Calculated properties

formula	system	method	remark	ZPE-uncorrected reaction energy (electronic energies only) [eV]	ΔG at 200 °C with each gas at 1 bar [eV]	ΔG at 300 °C with each gas at 1 bar [eV]	ΔG at 400 °C with each gas at 1 bar [eV]
the reaction Ru(chd)(CO)3(g) + 3/2 O2(g) → Ru(s) + C6H6(g) + 3 CO2(g) + H2(g)	chd: 1,3-cyclohexadiene	RPBE//rev-vdW-DF2	this method missed its lab check, putting depositions too far uphill	-7.02	-8.52	-8.80	-9.07
reaction TiBr4(gas) + 3/2 Si2H6(gas) ⟶ TiSi(solid) + 2 SiBr2(gas) + 9/2 H2(gas)	-	rev-vdW-DF2	this method missed its lab check, putting depositions too far uphill	2.52	0.04	-0.42	-0.89
reaction 5 MoI4(g) + 38/3 SiH3Cl(g) → Mo5Si3(s) + 20/3 SiClI3(g) + 3 SiCl2(g) + 19 H2(g)	-	RPBE//rev-vdW-DF2	this method missed its lab check, putting depositions too far uphill	-5.03	-10.57	-11.57	-12.60
reaction Rh(EtCp)(chd)(g) + 13 (CH3)2NNH2(g) → Rh(s) + 13 CH3NCH2(g) + 13 HCN(g) + 43/2 H2(g)	chd: 1,3-cyclohexadiene	rev-vdW-DF2	this method missed its lab check, putting depositions too far uphill	24.32	-5.38	-10.26	-15.21
reaction Ir(CH2CHCH2)3(g) + 21/2 O2(g) → Ir(s) + 9 CO2(g) + 9/2 H2(g) + 3 H2O(g)	-	r2SCAN+rVV10//rev-vdW-DF2	this method missed its lab check, putting depositions too far uphill	-43.07	-46.28	-46.85	-47.43
reaction Mo((CH3)3CN)2Cl2(g) + 4 (CH3)3CNH2(g) → Mo(s) + 6 HCN(g) + 18 CH3(g) + 2 HCl(g)	-	r2SCAN+rVV10//rev-vdW-DF2	this method missed its lab check, putting depositions too far uphill	45.80	26.04	22.61	19.20
reaction CoCp(CO)2(g) + 4 SiH2I2(g) → CoSi2(s) + CpH(g) + 2 SiI4(g) + 2 CO(g) + 7/2 H2(g)	-	rev-vdW-DF2	this method missed its lab check, putting depositions too far uphill	-0.03	-1.87	-2.22	-2.57
reaction 7 Al(CH3)3(g) + TiF4(g) → Al3Ti(s) + 4 AlF(g) + 21 CH3(g)	-	RPBE//rev-vdW-DF2	this method missed its lab check, putting depositions too far uphill	39.43	26.65	24.38	22.15
the reaction NbBr5(g) + 13/4 SiH3N(CH3)2(g) → NbSi2(s) + 5/4 SiBr4(g) + 13/4 CH3NCH2(g) + 13/2 H2(g)	-	r2SCAN+rVV10//rev-vdW-DF2	this method missed its lab check, putting depositions too far uphill	3.26	-1.28	-2.06	-2.86
reaction 1/2 [NiCl2]2(g) + 5/4 Si2H6(g) → NiSi2(s) + 1/2 SiCl4(g) + 15/4 H2(g)	-	optB88-vdW//rev-vdW-DF2	this method missed its lab check, putting depositions too far uphill	-3.66	-4.68	-4.86	-5.05
reaction 15/2 Mo3Si(s) + Mo(N(CH3)2)4(g) → 3/2 Mo5Si3(s) + Si3N4(s) + 8 Mo2C(s) + 12 H2(g)	-	r2SCAN+rVV10//rev-vdW-DF2	this method missed its lab check, putting depositions too far uphill	-4.56	-12.96	-14.15	-15.38
reaction 4 RuCp2(g) + 26 Al(CH3)2Cl(g) → Ru4Al13(s) + 13 Al(CH3)Cl2(g) + 20 C2H2(g) + 39 CH3(g)	-	r2SCAN+rVV10//rev-vdW-DF2	this method missed its lab check, putting depositions too far uphill	100.79	66.81	60.78	54.76
reaction 3 Rh(acac)3(g) + 4 SiH3CH3(g) → Rh3Si4(s) + 9 CH3CCH(g) + 35/4 CH2CO(g) + 9/2 CO(g) + 12 H2(g) + 19/4 H2O(g)	acac: acetylacetonate	optB88-vdW//rev-vdW-DF2	this method missed its lab check, putting depositions too far uphill	33.45	6.21	1.30	-3.59
reaction 3 Mo(CO)6(g) + SiH3CH3(g) → Mo3Si(s) + 18 CO(g) + H2(g) + CH4(g)	-	r2SCAN+rVV10//rev-vdW-DF2	this method missed its lab check, putting depositions too far uphill	13.98	2.30	0.07	-2.12
reaction MoOCl4(g) + 4 SiHCl3(g) + 3 H2(g) → MoSi2(s) + SiCl4(g) + SiCl3OH(g) + 9 HCl(g)	-	RPBE//rev-vdW-DF2	this method missed its lab check, putting depositions too far uphill	2.27	0.44	0.05	-0.34
reaction Al(N(CH3)2)3(g) + Ir(CH2CHCH2)(CO)3(g) → IrAl(s) + 3 CH3NCH2(g) + 3/2 C2H4(g) + 3 CO(g) + H2(g)	-	optB88-vdW//rev-vdW-DF2	this method missed its lab check, putting depositions too far uphill	4.60	-0.63	-1.58	-2.52